DFT results

monoclinic Sb4As2TeS3 in Cm by r2SCAN+D3(BJ) => calculated band-gap energy 0.3 eV
orthorhombic CoNi5 in Cmmm, Ni-site Pd (site 2 of 3), 1 in every 30 substituted by PBEsol => energy of substitution 0.3 eV
AgAu4In in C2 by SevenNet-l3i5 (machine-learned potential) => average volume per atom 19 Å^3/atom
cubic Li3AgF4 in Pm-3m by r2SCAN (remark: doubtful) => direction-averaged hole mass m_h (harmonic mean) 1.088 mₑ
tetragonal Ga2PBi in I-42d by MGGAC => calculated minimum direct energy gap 1.052 eV
BaNiGa2 in P21/m by PBEsol => average volume per atom 21 Å^3/atom
trigonal Sc2Zr3N4(10-10) slab in P-3m1, 5.6 Å thick film by PBEsol => average DOS within approximately ±0.2 eV of the Fermi level 0.733 states/eV per atom
BaPtAs2O8 in P-3, Sb substituting for As, 1 in 6 by r2SCAN => cell length a 4.999 Å, length of lattice vector c 7.966 Å, mean dopant–neighbour distance over the 4 closest atoms 1.893 Å, relative change in volume per atom 2.169 %
triclinic V3W3Mo(010) slab in P-1, 12.6 Å thick film by r2SCAN => average nearest-neighbour interatomic distance 2.554 Å, film thickness (nucleus to nucleus) 11.76 Å, shortest interatomic distance d_min 2.416 Å
rhombohedral CdZn3Te4 in R3m, Cd-site Al, 1 in every 4 substituted by PBEsol (remark: doubtful) => energy of substitution 0.9 eV
trigonal Cs2LiMnH6 in P-3 by r2SCANh => calculated occupied-unoccupied gap 2.054 eV, highest spin moment of any atom 2.117 μB
BaRuV2O8 in P-3m1 by MACE-MPA-0 (machine-learned potential) => wavenumber of the lowest-lying optical phonon at the Brillouin zone centre (negative if imaginary) 12.39 cm-1
rhombohedral Ti3Mo3Al2(10-10) slab in R32, 10.2 Å thick film by r2SCAN+SOC => E_vac − E_F 3.9 eV
orthorhombic MgZr3Pt2PdAl2(010) slab in Amm2, 18.6 Å thick film by BEEF-vdW => surface energy σ 2.0 J m-2
ScSbSe2Te, neutral Te vacancy (next to 3 Sb) in a sheet, 30-atom supercell, referenced to the pure elements by r2SCAN => formation energy E_f 1.6 eV
HfTiN2 in P63/mmc, neutral Ti-on-Hf antisite, 32-atom cell by r2SCAN => average outward displacement of the defect's nearest neighbors -0.044 Å, maximum host-atom displacement 0.044 Å
triclinic Re4Al11 in P-1, Al-site Ge (site 2 of 6), with 9.09% germanium by LDA => average DOS within approximately ±0.4 eV of the Fermi level 0.134 states/eV per atom
triclinic Hf2ZrSn2Se10 in P-1, Se-site Br (next to 1 Hf and 2 Sn), 1 in every 20 substituted by rVV10 => energy of substitution -1.2 eV
orthorhombic Pt4NaNi11 in Ama2, long dopant–dopant distance by r2SCAN+rVV10 => average DOS within approximately ±0.4 eV of the Fermi level 1.027 states/eV per atom, spin polarisation in the vicinity of the Fermi level -69.60 %, total spin moment m_s of the cell 20.82 μB, highest spin moment of any atom 0.984 μB, defect–defect interaction energy (negative if attractive) 0.034 eV
monoclinic MoRu3Ni4 in Cm, neutral Ru vacancy (next to 3 Mo, 3 Ni and 6 Ru), 24-atom supercell, referenced to the pure elements by PET-OMat-S (machine-learned potential) => formation energy E_f 1.7 eV
IrRhZn4Si2, (11-20)-cut slab, t ≈ 8 Å, outermost Ir atoms replaced with Co by HISS => E_vac − E_F 5.0 eV
rhombohedral W7Mo in R-3m, neutral N at an interstitial site, 32-site supercell by r2SCAN+SOC => average DOS within approximately ±0.4 eV of the Fermi level 0.478 states/eV per atom
triclinic Cu3Nb2O8(001) slab in P-1, 17.3 Å thick film by PBEsol (remark: not the ground state) => E_vac − E_F 6.9 eV
monoclinic Sn8Si7C in Cm, neutral interstitial Sn, 48-site supercell by PBEsol => maximum host-atom displacement 1.912 Å
D022 Pd3In by HSE06 => average DOS within approximately ±0.4 eV of the Fermi level 0.282 states/eV per atom
tetragonal Cs3CdCl5 in I4/mcm, Cd-site Ga, 1 in every 4 substituted by PBEsol => total spin moment m_s of the cell 1 μB, highest spin moment of any atom 0.303 μB
cubic AlIrCo4 in F-43m by TM => average DOS within approximately ±0.4 eV of the Fermi level 1.073 states/eV per atom, spin polarisation in the vicinity of the Fermi level -63.34 %, highest spin moment of any atom 1.661 μB
NaLiS2 in I-4m2 by RPA@r2SCAN (remark: doubtful: it includes the strain energy of another functional's geometry) => mixing enthalpy with respect to I4/mmm LiS and I4/mmm NaS 56.35 meV/atom
KMnCl3 in P21/m, (010) surface, 7.8 Å film by r2SCAN (remark: not the ground state) => valence band maximum below the vacuum level 6.0 eV
In3AlP2As2 in C2, neutral As vacancy, 32-atom cell, from the pure elements by r2SCAN => formation energy E_f 3.1 eV
MgY2Pd3Al4 in P-4m2, neutral Pd vacancy (8-fold site), 40-atom cell by r2SCAN => average DOS within approximately ±0.4 eV of the Fermi level 0.547 states/eV per atom
cubic KNaLiRhH6 in F-43m by PET-OMAD-S (machine-learned potential) => average volume per atom 11 Å^3/atom